Calculated properties

## protonation of adsorbed acac by CH₃OH* to form Hacac* and CH₃O* on Ir(111), Hacac: acetylacetone (enol), acac: acetylacetonate
harmonic transition-state theory on optB88-vdW//rev-vdW-DF2 results
remark: the same calculation in rev-vdW-DF2 missed its lab check on barriers
log10 of the forward rate constant in s⁻¹ (200 °C, per site at unit coverages): 9.6
log10 of the forward rate constant in s⁻¹ (300 °C, per site at unit coverages): 10.2
log10 of the forward rate constant in s⁻¹ (400 °C, per site at unit coverages): 10.6

## dissociation of adsorbed SiH₂OH into adsorbed SiHOH and H on Mo(111)
harmonic transition-state theory on r2SCAN+rVV10//rev-vdW-DF2 results
remark: the same calculation in rev-vdW-DF2 missed its lab check on barriers
log10 of the forward rate constant in s⁻¹ (200 °C): 11.0
log10 of the forward rate constant in s⁻¹ (300 °C): 11.4
log10 of the forward rate constant in s⁻¹ (400 °C): 11.6
log10 of the backward rate constant in s⁻¹ (300 °C, per site at unit coverages): 9.1

## reaction Ru(cymene)(tmm)* → Ru(CH2C(CH)CH2)(cymene)* + H* on Ru(0001) precovered with 10.1 H per nm², 1.59 nm² cell, cymene: p-cymene, tmm: trimethylenemethane
harmonic transition-state theory on RPBE//rev-vdW-DF2 results
remark: the search may have missed a lower arrangement of the layer; may be too fast, as any rise to the separated fragments isn't counted; the reactant is unbound in this method, so this means little
log10 of the forward rate constant in s⁻¹ (200 °C): 13.0
log10 of the forward rate constant in s⁻¹ (300 °C): 13.1
log10 of the forward rate constant in s⁻¹ (400 °C): 13.1

## C₂H₅* → CH₃* + CH₂* on Rh(211)
harmonic transition-state theory on optB88-vdW//rev-vdW-DF2 results
remark: the same calculation in rev-vdW-DF2 missed its lab check on barriers
log10 of the forward rate constant in s⁻¹ (200 °C): 3.0
log10 of the forward rate constant in s⁻¹ (300 °C): 4.7
log10 of the forward rate constant in s⁻¹ (400 °C): 6.0
log10 of the backward rate constant in s⁻¹ (300 °C, per site at unit coverages): 3.5